C incorporated on the O sublattice paired with a H interstitial defect in ordered Hf0.5Zr0.5O2 (No. 7) (chemically ordered alloy, most stable configuration at every charge state) was studied in HSE06 (remark: its two charges lie on unlike sites or axes; not checked against measurements), where its (+/-) CTL above the VBM equals 2.94 eV, its pressure coefficient of the energy separation from the VBM up to the (+1/-1) level equals 2 meV/GPa and its linear pressure coefficient of E_CBM − ε(+1/-1) equals 9 meV/GPa.
Within r2SCAN with HSE06 band edges, Mn on Ge's site in GeSi3 (P-4m2) (an ordered alloy) (remark: less sure for a partly filled d or f shell; this method missed its lab check) is found to have a (+/0) CTL above the VBM of 0.18 eV, a (+/0) CTL below the CBM of 0.74 eV, a (0/-) CTL above the VBM of 0.69 eV and a (0/-) CTL below the CBM of 0.24 eV.
Within HSE06, Ga incorporated on the Ti sublattice in rhombohedral barium titanate (remark: the host's gap is unsure; not checked against measurements) is found to have a (+/-) CTL above the VBM of 0.69 eV and a (+/-) CTL below the CBM of 3.60 eV.
An Al interstitial defect in GeAsSe (No. 52) was studied in DD-RSH-CAM (remark: a lower state may be missing; this method missed its lab check), where its (3+/+) CTL above the VBM equals 1.19 eV, its (3+/+) CTL below the CBM equals 1.29 eV, its (+/-) CTL above the VBM equals 1.66 eV and its (+/-) CTL below the CBM equals 0.82 eV.
Within r2SCAN+rVV10 + spin-orbit coupling, monolayer puckered GeS (free-standing) containing Zn_Ge (remark: such values missed their lab check) is found to have a (0/-) CTL above the VBM of 2.28 eV, a (0/-) CTL below the CBM of -0.33 eV and a charge-state transition energy E(0/-1) on the absolute vacuum scale of -3.05 eV.
A Zn interstitial defect in β-silicon nitride was studied in DD-RSH-CAM (remark: a lower state may be missing; this method missed its lab check), where its (2+/+) CTL above the VBM equals 3.29 eV, its (2+/+) CTL below the CBM equals 3.59 eV, its (+/0) CTL above the VBM equals 3.90 eV, its (+/0) CTL below the CBM equals 2.98 eV, its (0/2-) CTL above the VBM equals 5.90 eV and its (0/2-) CTL below the CBM equals 0.98 eV.
A substitutional C atom paired with a substitutional Zn atom in Si (silicon) (net magnetization 2 μB (q = 0), 1 μB (q = -1)) was studied in DD-r2SCAN (remark: the spin is unsure), where its (0/-) CTL above the VBM equals 0.33 eV and its (0/-) CTL below the CBM equals 0.82 eV.
Antisite Zn on the Ga sublattice in InGaZnO4 (IGZO) (No. 10) (no cation disorder, lowest-energy defect geometry at each charge) was studied in HSEsol (remark: not checked against measurements), where its (0/-) CTL above the VBM equals 0.56 eV, its pressure coefficient of the energy separation from the VBM up to the (0/-1) level equals -7 meV/GPa and its linear pressure coefficient of E_CBM − ε(0/-1) equals 30 meV/GPa.
Within HSE06, O incorporated on the F sublattice in CaF2 (calcium fluoride) (No. 225) (remark: the carriers may be the host's own; a charge may not be stable; the host's gap may be too narrow; not checked against measurements) is found to have a (2+/+) CTL above the VBM of 0.88 eV and a (2+/+) CTL below the CBM of 8.57 eV.
Within G0W0 from r2SCAN + r2SCAN relaxation energies, Si incorporated on the Mg sublattice in rutile magnesium fluoride (remark: an unsure finite-size correction; the host's gap may be too narrow; not converged with the cell's size; not checked against measurements) is found to have a (2+/0) CTL above the VBM of 8.51 eV.
Within DD-RSH-CAM, Au incorporated on the Si sublattice in sinoite (disilicon dinitride oxide) (remark: spin-orbit coupling matters here, and is left out; less sure for a partly filled d or f shell; the host's gap may be too wide) is found to have a (+/0) CTL above the VBM of 1.41 eV, a (+/0) CTL below the CBM of 6.70 eV, a (0/-) CTL above the VBM of 2.58 eV, a (0/-) CTL below the CBM of 5.53 eV, a (-/2-) CTL above the VBM of 4.09 eV and a (-/2-) CTL below the CBM of 4.02 eV.
Ce on Al's site in α-Al2O3 (R-3c) was studied in HSE06 (remark: less sure for a partly filled d or f shell; the host's gap may be too narrow; not checked against measurements), where its (+/0) CTL above the VBM equals 3.84 eV and its (+/0) CTL below the CBM equals 4.27 eV.